Computed values

When a neutral V<sub>Ta</sub> center in orthorhombic Hf<sub>3</sub>TaC<sub>2</sub>N<sub>2</sub> [Cmmm] (simulation box of 32 atoms) is calculated with DFT (PBEsol), the density of states within about 0.4 eV of the Fermi level is 0.204 states/eV per atom.
When In substituting for Au in BaMgAu2Ga [I-4m2] (1 in 10) is calculated with rMS-RPBEl, the density of states within about 0.4 eV of the Fermi level is 0.530 states/eV per atom.
When Ba2Pt3AuGa4 [P-4m2] is calculated with r2SCAN+SOC, the density of states within about 0.4 eV of the Fermi level is 0.522 states/eV per atom.
When a S<sub>Te</sub> center in tetragonal PdTeI [P4<sub>2</sub>/mmc] (1/8 substitution) is calculated with HISS (remark: doubtful: the cells may differ in a second way, such as a distortion that only some of them made, so their differences needn't come from the stated change), the density of states within about 0.4 eV of the Fermi level is 0.102 states/eV per atom.
We ran DFT (PBEsol) on tetragonal Sr<sub>8</sub>PtBi<sub>5</sub> [I-4] and found that its density of states within about 0.4 eV of the Fermi level is 0.543 states/eV per atom.
We ran r2SCAN meta-GGA on a Fe<sub>Pt</sub> center in L12 Pt<sub>3</sub>Ag (1/24 substitution) and found that its density of states within about 0.4 eV of the Fermi level is 0.774 states/eV per atom, its spin polarisation near the Fermi level is 0.62 %, its net spin moment of the cell is 4.865 μB and its largest spin moment on one atom is 3.525 μB.
When a Ni<sub>Ti</sub> center in cubic Ti<sub>4</sub>Co<sub>7</sub>Ge<sub>6</sub> [Im-3m] (12.5% Ni doping) is calculated with HSE06 hybrid DFT, the density of states within about 0.4 eV of the Fermi level is 0.243 states/eV per atom.
We ran OFR2 on a neutral Au<sub>Zr</sub> center in tetragonal Zr<sub>4</sub>AuGa [P4/mcc] (simulation box of 24 atoms) and found that its density of states within about 0.4 eV of the Fermi level is 1.043 states/eV per atom.
We ran BEEF-vdW on a neutral V<sub>Sn</sub> center in tetragonal La<sub>2</sub>Ga<sub>2</sub>Sn [P4/mbm] (simulation box of 30 atoms) and found that its density of states within about 0.4 eV of the Fermi level is 0.755 states/eV per atom.
We ran HSEsol on tetragonal Ca<sub>2</sub>Pd<sub>3</sub>AgSb<sub>4</sub> [P-4m2] and found that its density of states within about 0.4 eV of the Fermi level is 0.328 states/eV per atom.
When a P<sub>S</sub> center (site 1 of 4) in triclinic SnMoS<sub>2</sub>Se<sub>2</sub> [P1] (1/12 substitution) is calculated with HSE06 hybrid DFT, the density of states within about 0.4 eV of the Fermi level is 0.197 states/eV per atom.
When Mg substituting for Cu in L12 AuCu3 [Pm-3m] (16.7% Mg) is calculated with HISS, the density of states within about 0.4 eV of the Fermi level is 0.241 states/eV per atom.